Calculated properties

- Al₃Sc(111)/V₂O₅(001) interface: r2SCAN+rVV10 (remark: the interface didn't stay intact; this method failed its lab check) work of separation (WoS) 2.58 J m-2, W_adh (upper limit 2 × metal surface energy) 2.58 J m-2, Young contact angle θY 44 °
- MgF₂(101) [P4₂/mnm] on an InGaZnO₄(112̄0) [R3m] substrate: r2SCAN+rVV10 with HSE06 band edges valence band offset ΔEv (positive if lower in InGaZnO₄) -3.25 eV, conduction band offset ΔEc (positive if lower in InGaZnO₄) 3.40 eV
- Gd₃NbO₇(100) [Cmcm] on a ZnTiO₃(101̄4) [R3̄] substrate: r2SCAN+rVV10 work of interfacial separation 1.58 J m-2, closest atomic contact across the interface 1.90 Å, interface dipole -2.05 eV
- ZnGeAs₂(101) [I4̄2d] on a CuAlSe₂(101) [I4̄2d] substrate, lattice match 2: r2SCAN+rVV10 (remark: this method missed its lab check) valence band offset ΔEv (positive if lower in CuAlSe₂) 0.12 eV, conduction band offset ΔEc (positive if lower in CuAlSe₂) -0.81 eV
- Na(110)/baddeleyite-type ZrO₂(111) interface: r2SCAN+rVV10 (remark: this method failed a lab check: a work of adhesion's change between two substrates) work of separation (WoS) 0.64 J m-2, W_adh (upper limit 2 × metal surface energy) 0.53 J m-2, Young contact angle θY 0 °
- Au on top of AlAs(110): r2SCAN with HSE06 band edges (remark: this method failed a lab check: a barrier's change between two contacts on one III–V crystal; this method failed a lab check: a barrier's change between two nitrides or other such compounds on Si or Ge) n-type Schottky barrier 1.10 eV, p-type Schottky barrier 0.89 eV; vs expt.: Au on AlAs: Schottky barrier for electrons 1.2 eV (300 K, n-type), Schottky barrier for holes 0.96 eV (p-type)
- Hf on top of 4H-SiC(0001): r2SCAN with HSE06 band edges (remark: this method failed its lab check) n-type Schottky barrier 1.06 eV, p-type Schottky barrier 2.08 eV; vs expt.: Hf on SiC (6H): Schottky barrier for electrons 0.97 eV (n-type, I-V)
- V₃Pd on top of AlGaN₂(0001̄): r2SCAN meta-GGA interfacial energy 0.61 J m-2
- a-SiTiO₄ on top of 3C-SiC: r2SCAN meta-GGA (remark: a learned potential made the glass; this method failed its lab check) density of the insulating layer 2.429 g/cm3, optical dielectric constant of the insulator 2.849
- interstitial F at the Al(001)/Ge(001) interface, 1.55 x 10^14 cm^-2: HSE06 hybrid DFT (remark: another sort of site lies lower; a lone dopant may differ; an idealized interface; the same calculation in r2SCAN failed its lab check) n-type SBH 0.43 eV, ΦBp 0.32 eV
- β-(Al₀.₃₇₅Ga₀.₆₂₅)₂O₃/β-Al₁.₅In₀.₂₅Ga₀.₂₅O₃ heterostructure, strained to β-Ga₂O₃ (001): a dielectric-dependent hybrid+SOC conduction band offset ΔEc (positive if lower in β-(Al0.375Ga0.625)2O3) 0.240 eV, theoretical band gap Eg of β-(Al0.375Ga0.625)2O3 5.714 eV, theoretical band gap Eg of β-Al₁.₅In₀.₂₅Ga₀.₂₅O₃ 6.210 eV
- ZrGa₂ on top of β-Ga₂O₃(100): r2SCAN with HSE06 band edges (remark: this method failed its lab check) n-type Schottky barrier 0.09 eV, p-type Schottky barrier 4.10 eV
- interface between Ba₃Mo and a-ZrO₂: r2SCAN with HSE06 band edges (remark: a learned potential made the glass; doubtful) p-type Schottky barrier 4.354 eV
- Ti5Si3 on Si(111), with segregated In: r2SCAN meta-GGA interfacial energy 1.08 J m-2
- Ti₃SiC₂(0001) [P6₃/mmc] on a GdVO₄(110) [I4₁/amd] substrate: r2SCAN+rVV10 closest atomic contact across the interface 2.07 Å, interface dipole 0.02 eV
- RbAgO(110) [I4/mmm] on a Bi₂Se₃(0001) [R3̄m] substrate: r2SCAN+rVV10 work of interfacial separation 0.32 J m-2, closest atomic contact across the interface 3.21 Å, interface dipole -1.58 eV